In3Al2P4Sb in Cm, (010) surface, 4.1 Å film | SCAN (remark: doubtful: it includes the strain energy of another functional's geometry) | specific surface energy: 0.6 J/m²
monoclinic GeSi2N4 in Cc, #9, carbon atom occupying a nitrogen lattice site (C_{N}) (site 2 of 4), 6.25% C doping | HSE06@PBE (remark: doubtful) | calculated largest spacing between adjacent energy levels near the Fermi level: 2.242 eV
CuPt-ordered In2AsSb in R3m, #160, (11-20) slab, 6.7 Å thick layer | PBEsol | valence band maximum below the vacuum level: 4.8 eV
rhombohedral InGaPAs in R3m, #160, (11-20) slab, 12.4 Å thick layer | r²SCAN+D3(BJ) | valence band maximum below the vacuum level: 5.3 eV
zinc-blende InAs in F-43m, (110) surface, 12.9 Å film | PBEsol | average nearest-neighbor distance: 2.623 angstrom | distance between the top and bottom atomic planes of the slab: 11.31 angstrom | minimum nearest-neighbour distance: 2.609 angstrom
PtPdSn8 in C222, (100) surface, 13.1 Å film | PBE | workfunction: 4.2 eV
MnRhP4 in P2/m, neutral H interstitial, 24-atom cell | LDA | electronic DOS in a window of about ±0.4 eV centered on the Fermi energy: 0.247 states/eV per atom
orthorhombic TiCo2NiSi2 in Pmc2_1, #26 | PBEsol | length of lattice vector a: 3.516 angstrom | b-axis length: 7.563 angstrom | c-axis lattice parameter: 5.158 angstrom